Calculated properties

At the LAK on r2SCAN geometries level, a Ga atom (bonded to 4 O; 2.85 Å from the defect) at interstitial H (charge -1; as a hydroxyl; nearest metals Ga at 2.4 Å, Ga at 2.4 Å, Ga at 2.6 Å, Ga at 2.9 Å and Ga at 3.0 Å) in non-crystalline Ga-Zn oxide of metal composition Ga:Zn = 2:1 (remark: such values missed their lab check; a learned potential made the glass; metals trap two of the electrons; includes a lasting rearrangement of the glass) shows a ⁷¹Ga quadrupolar coupling constant C_Q of 18.0 MHz.
According to G0W0@ωB97X-D3(BJ)//ωB97X-D3(BJ), gaseous In(allyl)Me2 (name: (allyl)dimethylindium) has a binding energy of occupied level 1 counted down from the HOMO, degenerate levels counted once of 8.2 eV.
At the rev-vdW-DF2 level, gaseous Cr(C8H13O3)3 (C8H13O3 has SMILES CC([O-])=CC(=O)OC(C)(C)C) (from the crystalline phase in P21/c with Z_prim = 4, hypothetical structure borrowing the Fe analogue's packing) shows a dipole moment μ of 3.41 D and a ⟨Cr–O⟩ of 1.958 angstrom.
According to r2SCAN with a full core hole, an O atom (of a hydroxyl; neighbours Ga at 1.87 Å (which has 4 O), Ga at 1.98 Å (5 O); H at 0.967 Å; 0.97 Å from the defect) at interstitial H (charge +1; as a hydroxyl; nearest metals Ga at 2.4 Å, Ga at 2.4 Å, Ga at 2.8 Å, Ga at 3.0 Å and Ga at 3.3 Å) in amorphous Ga2O3 (a-Ga2O3) (remark: such values missed their lab check; a learned potential made the glass) has an O K-edge XAS onset shift vs. the same atom in the defect-free structure of 2.32 eV and an O K-edge XANES centroid shift (same atom, with defect minus without) of 0.92 eV.
At the DD-r2SCAN level, the Si-Al pair (Si_N–Al_Si) in beta-silicon nitride (at the N site with 3 Si neighbors (average distance 1.73 Å), spin moment 0 μB in the +2 charge state and 1 μB in the +1 charge state) (remark: it has rearranged away from the named sites; one charge is never the lowest (negative U); such values missed their lab check) shows a vertical luminescence energy for conduction-band electron capture, initial defect charge +2 of 3.02 eV, a vertical photoionization energy for electron emission from charge state +1 of 6.47 eV, a vertical transition energy for radiative hole capture, initial charge state +1 of 0.48 eV and a vertical absorption energy for exciting a valence band electron to the defect at charge +2 of 3.93 eV.
At the r2SCAN+rVV10 level, a polar o-phase (Pca21) ZrO2 (111) film with 6 layers of metal ions and vacuum on both sides (polar axis ∥ c, per 1×2 cell of 92 Å²: 2 OH⁻ on the positive face, 2 H⁺ on the negative face, 2 Al-for-Zr substitutions, 1 O vacancy, with Al in the surface cation layer at the positive end of the polarization) (remark: this method missed its lab check; includes a lasting rearrangement of the host) shows a solute segregation energy E_segr from the film's mid-thickness (negative for favourable segregation) of -1.349 eV per Al.
At the r2SCAN+rVV10 on rev-vdW-DF2 geometries level, an ordered monolayer of the carboxylic acid C19H38O2 (R-COOH → RCOO* + H*, R = octadecyl, H* on a surface anion) on bare RuO2(110) (5.1 molecules per nm², 2 per cell) (remark: not checked against measurements; r2SCAN+rVV10's magnetism here may be an artefact) shows a work function of the bare surface of 5.61 eV.
According to HSE, the vacancy-Ba pair (V_O–Ba_Hf) in monoclinic hafnium oxide (charge -3, spin 1/2, on the O site with 3 Hf at a mean 2.08 Å, about C1 symmetry, nucleus: Hf with 7 O at 2.11 to 2.24 Å, 3.23 Å from the atom with the most spin) (remark: hardly checked against measurements for such a metal; the orbital term is left out, and may be large; the isotropic part lacks core polarization) has a ¹⁷⁷Hf Fermi contact hyperfine interaction of -10.9 MHz and a ¹⁷⁷Hf anisotropic hyperfine parameter b (A∥ = a + 2b) of 4.51 MHz.